With TASK, we obtain for an As dangling bond backed by one each of As, Ga and In, with an O atom added, near the interface of Al2O3 on As-terminated In0.5Ga0.5As(001) (depth 0.9 Å in the In0.5Ga0.5As, upper As-terminated (001) face against Al2O3, interface 1) (remark: one site in one model; a metastable level in HSE06; a lower structure may be missing; the passivant doesn't stay bonded at the defect; the defect moves or rebonds away from this site; the same calculation in HSE06 missed its lab check) a defect transition level (-2/-3) above E_V of In0.5Ga0.5As of 0.16 eV.